Computed values

TlBi3O4I2 in Amm2 by r²SCAN => cell volume per atom 23.3 Å³ per atom